hydroxylated rutile SnO2(110), with 4.7 terminal OH and 4.7 bridging OH per nm², C atom (in CH3In; bonded to 3 H and In) of the adsorbed product of the step O-H* + O-InMe2* → (O)2InMe* + CH4 (earlier: InMe3 binds at O-H and loses Me as CH4), coverage 0.78 per nm² by PBEsol ΔSCF on r2SCAN+rVV10 geometries (remark: not checked against measurements; the product may have lower forms) => E_B(C 1s) − E_B(C 1s, C bonded to 3 H and In in gas-phase InMe3) -0.10 eV
ZnInGaO4 in R3m, As atom occupying an O lattice site, 1×10^20 uncharged defects per cm³, each with 1 unpaired electron, at O positions with 1 Ga and 3 Zn in the first shell, ordered lattice, mean over all directions by r2SCAN + T-matrix and Boltzmann transport (remark: this method missed its lab check; leaves out scattering by the defect's spin or reorientation; the real, disordered material conducts heat much less well; probably a little high, from the phonon mesh) => lattice thermal conductivity suppression (1 − κ_L/κ_L,0) at 300 K 43 %, Δ(1/κ) at 300 K 31 m K/kW
the reaction Al(N(CH3)2)3* → Al(N(CH3)2)2* + N(CH3)2* on Al-terminated θ-CuAl2(001) precovered with 2.2 hfac per nm², 1.83 nm² cell, hfac: hexafluoroacetylacetonate by rev-vdW-DF2 (remark: this method missed its lab check on clean surfaces' barriers; the layer has a lower arrangement that the search missed; the surface itself rearranges; the layer rearranges into a higher form than its reference, and a lower one may exist; the search may have missed a lower arrangement of the layer; it binds differently on the clean surface) => difference in gas-referenced transition-state energy between the covered and clean surfaces (covered − clean) 2.13 eV
cubic GaAs, Mo atom occupying a Ga lattice site, lowest-energy structure taken separately for each charge by DD-r2SCAN (remark: the spin is unsure) => defect relaxation volume for q = 0 3.1 Å3, lowest (most negative or least positive) strain derivative of the formation energy among defect orientations, (001) biaxial tension, q = 0 -24 meV/%, maximum dE_f/dε over defect orientations for biaxial tensile strain in the (001) plane, charge state 0 -1 meV/%, rate of change of the formation energy with uniaxial-stress tensile strain along [110], q = 0, lowest value over orientations -12 meV/%, highest slope of formation energy vs. tensile strain among defect orientations, uniaxial stress along [110], charge 0 -1 meV/%
SiH4(a) → SiH3(a) + H(a) on Si-terminated TaSi2(10-12) predosed to a coverage of 7.9 Br atoms/nm², surface cell area 1.53 nm² by harmonic transition-state theory on rev-vdW-DF2 (remark: this method missed its lab check on clean surfaces' barriers; the layer has a lower arrangement that the search missed; the surface itself rearranges; the layer rearranges into a higher form than its reference, and a lower one may exist; may include a further rebuilding of the surface; getting through the layer probably has a higher barrier) => log10 of the reactive sticking probability at 300 °C, assuming no blocking by the layer -11.7
HfO2 in Pca2_1, complex formed by a C atom occupying an O lattice site and a Si atom occupying a Hf lattice site, charge -1, spin 1/2, on the O site with 4 Hf at a mean 2.18 Å, about C1 symmetry, nucleus: O with 4 Hf at 2.11 to 2.29 Å, 2.75 Å from the atom with the most spin by DFT-HSE06 (remark: this charge is never the stable one; the electron may be partly the host's own) => oxygen-17 hyperfine interaction tensor eigenvalue closest to zero -8.56 MHz, intermediate-magnitude principal value of the ¹⁷O hyperfine tensor -8.61 MHz, largest-magnitude principal value of the ¹⁷O hyperfine tensor -22.4 MHz, core spin-polarisation contribution to A_iso(¹⁷O) 3.35 MHz
initially clean buckled-dimer Si(100)-p(2×2) with 16.9 F atoms added per nm², one impact of a neutral 25 eV Ar atom, normal incidence (θ = 0°), target point 0.1 Å from the highest Si atom, passing 1.43 Å from F 0.7 Å above the top and 1.53 Å from F 0.7 Å above the top, slab held at 0 K, at F_max on the projectile by r2SCAN molecular dynamics (remark: the total energy wasn't well conserved; one trajectory, not a mean) => E_kin,proj 4.30 eV
amorphous Ga-Zn oxide (Ga:Zn = 2:1), O atom (bonded to 1 Ga and 2 Zn; to 1 Ga and 3 Zn without the defect; 3.80 Å from the defect) at interstitial H (charge +1; as a hydroxyl; nearest metals Ga at 2.2 Å, Ga at 2.4 Å, Ga at 2.6 Å, Ga at 3.1 Å and Zn at 3.3 Å) by LAK on r2SCAN geometries (remark: such values missed their lab check; a learned potential made the glass) => electric quadrupole coupling constant C_Q of the O-17 nucleus 4.43 MHz
Ga on Hf's site near the interface of amorphous HfO2 on amorphous InGaZnO4, 1.7 Å into the amorphous HfO2 from interface 2, at a site bonded to 6 O by HISS (remark: one site in one model; involves a charge at which the stack's own anions bond to each other; the same calculation in HSE06 missed its lab check) => +1/-1 trap level above the valence band edge of amorphous InGaZnO4 2.37 eV
HF-dosed α-quartz SiO2(0001) (9.7 geminal silanols nm⁻², 2.8 HF nm⁻²), one impact of a neutral 25 eV Ar atom, normal impact, aimed 0.1 Å from the top Si atom, perpendicular distances of the path 1.57 Å to H 1.6 Å above the top and 1.78 Å to O 1.6 Å above the top, slab temperature 0 K, depth zero at the host's highest atom, positive into the slab, negative above by r2SCAN molecular dynamics (remark: the total energy wasn't well conserved; one trajectory, not a mean) => E_kin of the projectile at 1.2 fs 25.02 eV, E_kin of the projectile at 7.1 fs 24.93 eV, E_kin of the projectile at 13 fs 24.33 eV, E_kin of the projectile at 19 fs 22.64 eV, E_kin of the projectile at 25.2 fs 20.75 eV, E_kin of the projectile at 31.6 fs 16.98 eV
(2×2)-O/Ru(0001), 0.25 ML in hcp hollow sites, band of the antisymmetric deformation of CH3 bonded to C (mixed with the umbrella of CH3 bonded to C; the lower in wavenumber of 2 such; one mode per cell) at the reacting site after the step ZnEt2 → ZnEt* + Et*, cell area 1.0 nm² by DFT-PBEsol (remark: not checked against measurements; the product may have lower forms) => infrared band strength per cell for out-of-plane polarisation 0.1 km/mol
isolated slab with 6 metal-atom layers built from bulk antipolar Pbca Hf0.5Zr0.5O2 in the (100) orientation, indices in the a, b, c = 10.0, 5.2, 5.1 Å setting, Hf/Zr alternating plane by plane, after adsorption of 1 NH3 per side per 27 Å² cell by HSE06 on r2SCAN+rVV10 geometries (remark: not checked against measurements; sensitive to the arrangement of H; the k-mesh can miss a band edge) => electron affinity E_vac − E_C (bulk E_C, avg. of both faces) 0.89 eV
monoclinic P21/c Hf0.5Zr0.5O2 co-doped with Sr (3.12%) and W (3.12%) on the cation sublattice, zero external stress, random alloy modelled by one Hf15Zr15SrWO64 SQS by DFT-PBEsol (remark: not checked against measurements) => smallest pseudocubic lattice constant 5.126 Å, pseudocubic lattice parameter b_pc, with a_pc ≤ b_pc ≤ c_pc 5.205 Å, longest cell edge in the pseudocubic setting 5.282 Å
the aqueous equilibrium [Ti(H2O)6]³⁺ + C3H2O4²⁻ ⇌ [Ti(C3H2O4)(H2O)4]⁺ + 2 H2O, ligand, in any protonation state: malonate by ωB97M-V/C-PCM//B3LYP-D4 with no outer waters (remark: the same calculation in ωB97M-V/SMD missed its lab check) => log K for binding at 25 °C 37.4
the aqueous cleavage of the W-O bond of WO2(OH)-OWO2OH (a cluster model of WO3) by OH⁻, 3 further explicit waters, etchant at 1 mol/L, hydrolysis by ωB97M-V/SMD//B3LYP-D4 (remark: this method missed its lab check; includes the metal's uptake of water; the metal may hold too few waters; forms with a further bridge, which can be much lower, were left out) => free energy of the product complex with respect to the isolated reactants at 25 °C -95.8 kJ/mol
reaction MoO2(acac)2* → MoO2(CH3C(O)CC(CH3)O)(acac)* + H* on Mo(110) precovered with 5.7 CH3 per nm², 1.75 nm² cell, acac: acetylacetonate by optB88-vdW//rev-vdW-DF2 (remark: the same calculation in rev-vdW-DF2 missed its lab check on clean surfaces' barriers) => activation barrier relative to the adsorbed reactant 0.73 eV, transition-state energy relative to the gas-phase reactant -3.43 eV, difference in gas-referenced transition-state energy between the covered and clean surfaces (covered − clean) 1.85 eV